Formula	Space group	System	Theory	Remark	Result
Zn2Au2Ti	Cmcm	(001) surface, 8.6 Å film	r²SCAN+SOC	-	density of states N(E) averaged over approximately EF ± 0.2 eV 0.588 states/eV per atom
LaScAl4	F-43m	Zr substituting for Sc, 1 in 4	r²SCAN	-	energy of substitution 0.01 eV
CuHgO2	C2/m	(010) surface, 7.5 Å film	r²SCAN	-	surface energy 1.39 J/m2
L12 Rh3Ti	-	niobium incorporated on the titanium sublattice, 1 in 8	MACE-MPA-0 (machine-learned potential)	-	energy of substitution 0.31 eV
Ge2Si	I41/amd	(101) surface, 3.9 Å film, hydrogen-capped	r²SCAN	-	computed bandgap energy 2.27 eV
ordered Ga0.125Al0.875N	Fmm2	neutral vacant aluminum site (site 3 of 4), 48-atom cell	TASK	doubtful: the moment doesn't fit the electron count, so bands are partly filled on this k-mesh	net magnetic moment of the simulation cell (spin only) 0.842 Bohr magnetons; largest single-site spin moment (m_max) 0.147 Bohr magnetons
NiRh2	Pmmn	(010) surface, 9.2 Å film	r²SCAN	doubtful	net spin moment 0.71 Bohr magnetons per atom
SrAuAs	P-6m2	(11-20) surface, 11.0 Å film	r²SCAN+rVV10	-	computed bandgap energy 0.00 eV
ordered Cd0.5Zn0.5Se0.25Te0.75	P-4m2	bismuth incorporated on the tellurium sublattice (next to 4 Cd), 1 in 12	PBEsol+D3(BJ)	doubtful	net magnetic moment of the simulation cell (spin only) 0.332 Bohr magnetons; largest single-site spin moment (m_max) 0.067 Bohr magnetons
In8TeS2Se5	Pm	-	MACE-MPA-0+D3(BJ) (machine-learned potential)	-	average volume per atom 29.9 Å³/atom
In4GaP4Sb	Imm2	(100) surface, 8.4 Å film	r²SCAN	-	surface energy 0.61 J/m2
InPd12Sb3	P4/mmm	neutral antisite indium on the palladium sublattice (site 4 of 5), 32-atom cell	r²SCAN	-	mean radial displacement of the defect's first coordination shell (positive outward) 0.052 angstrom; displacement d_max of the most displaced host atom 0.265 angstrom